First-principles data

formula	space group	method	remark	B/G	P-wave velocity VP [km/s]	transverse sound velocity [km/s]	mean sound velocity vm [km/s]	Debye temperature θD [K]	amorphous limit of the lattice thermal conductivity [W/(m·K)]
Ca1 O3 Sn2	Pnma, orthorhombic	r2SCAN+rVV10	-	1.69	3.40	1.96	2.17	247	0.59
Mo8 Sc1 W2	C2/m, monoclinic	DFT-r2SCAN	metallic, and in good metals electrons carry most of the heat	2.16	5.93	3.17	3.54	418	1.1
Cu4 Ni2 Sr1	I4/mmm, tetragonal	DFT-r2SCAN	metallic, and in good metals electrons carry most of the heat	2.66	4.68	2.34	2.63	324	0.90
Au2 Ir1 Mg4	R-3m, rhombohedral	DFT-r2SCAN	metallic, and in good metals electrons carry most of the heat	2.24	3.95	2.09	2.34	264	0.65
Ag1 As2 Pr1	Pnma, orthorhombic	DFT-r2SCAN	metallic, and in good metals electrons carry most of the heat	1.76	4.34	2.47	2.75	290	0.65
C14H15BrN2O	P21, monoclinic	r2SCAN+rVV10	-	2.06	3.29	1.79	1.99	277	0.84
C3 Ga1 Nb2 Ti2	P63/mmc, hexagonal	DFT-r2SCAN	metallic, and in good metals electrons carry most of the heat	1.42	7.78	4.69	5.19	666	1.8
C10H14MnN4O8	P-1, triclinic	r2SCAN+rVV10	-	2.30	4.15	2.18	2.43	347	1.1
Al1 In1 Se6 Zn3	R3, rhombohedral	r2SCAN+rVV10	-	1.94	3.98	2.20	2.45	252	0.56
Pt3Ge2	Cmcm	DFT-r2SCAN	metallic, and in good metals electrons carry most of the heat	3.52	4.16	1.89	2.13	250	0.69
La3 Ni3 Zn1	Cmcm, orthorhombic	DFT-r2SCAN	metallic, and in good metals electrons carry most of the heat	9.56	3.28	0.99	1.13	122	0.38
As1 Nb2 Zr1	Cmcm, orthorhombic	DFT-r2SCAN	metallic, and in good metals electrons carry most of the heat	1.91	5.94	3.30	3.67	412	0.99
Fe1 O4 Y1	I41/amd, tetragonal	r2SCAN+U	-	2.89	6.50	3.16	3.56	448	1.3
Mg1 O6 Rh2 Sn1	R3, rhombohedral	DFT-r2SCAN	-	2.26	6.92	3.65	4.08	549	1.6
Mn5 Si3	I4/mcm, tetragonal	DFT-r2SCAN	metallic, and in good metals electrons carry most of the heat	1.66	6.03	3.48	3.87	495	1.3
F5 Mo1	Pbcm, orthorhombic	r2SCAN+U+rVV10	-	1.62	2.78	1.62	1.80	219	0.56